{"formula": "IrIn₂", "sg": "Fm3̄m", "xc": "BEEF-vdW", "theoretical VBM–CBM gap [eV]": 0.00}